Computed values

Q: What does HSE12 give for a sheet of SbTeBr in P3m1 (1 layer)?
A: The calculated lowest direct band-gap energy E_dir is 2.576 eV and the hole effective mass (harmonic mean over directions) is 0.726 mₑ.

Q: What does LDA give for the (100) surface of CdHg4S2Se3 in I-4m2 (6.4 Å film)?
A: The calculated lowest direct band-gap energy E_dir is 0.909 eV.

Task: estimate the HSEsol result for a (110)-oriented Cu2CdSiS2Te2 surface in Fmm2 (slab thickness = 14.4 Å).
Answer: calculated lowest direct band-gap energy E_dir 1.557 eV

Q: What does HSE give for a (001)-oriented In2BiTe surface in Cmcm (slab thickness = 12.3 Å)?
A: The calculated lowest direct band-gap energy E_dir is 0.343 eV.

Q: What does HSE give for Fr2RbNbTe4 in I-42m?
A: The calculated lowest direct band-gap energy E_dir is 1.934 eV.

Task: estimate the HSEsol result for LiMgBN2 in I-4m2.
Answer: calculated lowest direct band-gap energy E_dir 4.545 eV

Task: estimate the HSE result for a (010)-oriented Ag2GeTe3 surface in Cc (slab thickness = 6.7 Å).
Answer: calculated lowest direct band-gap energy E_dir 1.388 eV

Q: What does sX-LDA give for a (100)-oriented Al5P2Sb3 surface in Imm2 (slab thickness = 4.2 Å)?
A: The calculated lowest direct band-gap energy E_dir is 2.066 eV.

Task: estimate the r²SCAN result for a (11-20)-oriented Mg2Cd3S4Se surface in R3m (slab thickness = 6.2 Å).
Answer: calculated lowest direct band-gap energy E_dir 2.603 eV

Task: estimate the GGA-PBEsol result for a (010)-oriented KGeF2Cl surface in P2_1/m (slab thickness = 5.9 Å).
Answer: calculated lowest direct band-gap energy E_dir 3.599 eV

Q: What does GW (G0W0 from r²SCAN) give for a sheet of Hf2S3Se in Pm (1 layer)?
A: The calculated lowest direct band-gap energy E_dir is 2.505 eV.

Q: What does HISS give for a (10-11) film of SiO2 (about 14 Å thick, with S for the outermost O)?
A: The calculated lowest direct band-gap energy E_dir is 2.897 eV.

Task: estimate the HSE03 result for a (100)-oriented Hg3STe2 surface in Cmc2_1 (slab thickness = 13.4 Å).
Answer: calculated lowest direct band-gap energy E_dir 0.996 eV

Q: What does WC give for a (100)-oriented SrAu2SiSe4 surface in I222 (slab thickness = 16.4 Å)?
A: The calculated lowest direct band-gap energy E_dir is 1.110 eV.

Task: estimate the LDA result for a (100)-oriented AlB2N2P surface in I-4m2 (slab thickness = 8.9 Å).
Answer: calculated lowest direct band-gap energy E_dir 0.894 eV

Task: estimate the HISS result for a (110)-oriented RbCdGeAs2 surface in P-1 (slab thickness = 12.5 Å).
Answer: calculated lowest direct band-gap energy E_dir 1.741 eV

Task: estimate the HSE result for an isolated sheet of Cu2CrSe4 in P-42m (1L).
Answer: calculated lowest direct band-gap energy E_dir 1.390 eV

Task: estimate the r²SCAN result for a (101)-oriented MgGa2Te4 surface in I-42m (slab thickness = 21.4 Å).
Answer: calculated lowest direct band-gap energy E_dir 1.215 eV

Task: estimate the GGA-PBEsol result for a (100)-oriented In2Ga2AlAs5 surface in I-4m2 (slab thickness = 6.2 Å) (remark: doubtful: the gap is so narrow that the bands may be crossed or inverted).
Answer: calculated lowest direct band-gap energy E_dir 0.658 eV

Q: What does HSE give for a (100)-oriented CdHg4STe4 surface in Imm2 (slab thickness = 6.8 Å)?
A: The calculated lowest direct band-gap energy E_dir is 1.603 eV.

Q: What does r²SCAN give for a (11-20)-oriented NaLi4NBr2 surface in R-3m (slab thickness = 7.6 Å)?
A: The calculated lowest direct band-gap energy E_dir is 1.694 eV.

Q: What does HSE give for the (110) surface of YNbIr2Sb2 in Pmn21 (8.0 Å film)?
A: The calculated lowest direct band-gap energy E_dir is 0.512 eV.

Task: estimate the HISS result for IrSbS in Pca2_1.
Answer: calculated lowest direct band-gap energy E_dir 2.725 eV

Task: estimate the HSEsol+SOC result for HgS in P4_2/mnm.
Answer: calculated lowest direct band-gap energy E_dir 0.403 eV
In the lab, HgS (P3121) shows a band gap of 2.0 eV (red form).